Computed values

Formula & Symmetry & Method & Remark & Result \\
\hline
Sr2Ca3V3O13 & P-3, #147 & r²SCAN+U & - & heat of formation -3.0 eV atom⁻¹ \\
GdIn6GaSe20 & P1, #1 & r²SCAN+rVV10 & the magnetic order is undecided & maximum magnetic moment on an individual atom 6.99 μB; net magnetization 0.10 T; FM stabilisation energy against the most favourable competing order 0.0 meV per magnetic atom \\
Cu5O4Cl & P21/m & r²SCAN+U+rVV10 & - & G 21 GPa; elastic modulus 58 GPa \\
NaAu5 & P6/mmm, #191 & r2SCAN & - & magnetization M 0.0 μ_B/atom \\
yttrium tungstate & C2/c, #15 & r²SCAN+U & - & magnetization M 0.0 μ_B/atom \\
Hg8VMo7O32 & P2, #3 & r2SCAN & the magnetic order is undecided & magnetization M 0.0 μ_B/atom \\
FeCo2Ni2 & P-4m2, #115 & r2SCAN & - & heat of formation -0.1 eV atom⁻¹ \\
Ta3OsSi3 & Cmcm, #63 & r2SCAN & - & density ρ 12.90 g/cc; signed distance to the hull of all other phases (positive above) 127 meV per atom; cohesive energy of the solid 7.06 eV atom⁻¹; N(E_F) 0.48 per eV per atom \\
Zr2Ru3In2 & I4/mmm, #139 & r2SCAN & - & magnetization M 0.0 μ_B/atom \\
BiScO4 & P2/c, #13 & G0W0@r²SCAN & - & computed G₀W₀ gap 2.75 eV \\
YRhGeO5 & Pbam, #55 & TASK & - & excess of the minimum direct energy gap over E_g (DFT, TASK functional) 0.00 eV \\
Cs2LiCuMg2Te4 & C222, #21 & r²SCAN+rVV10 & - & heat of formation -1.1 eV atom⁻¹ \\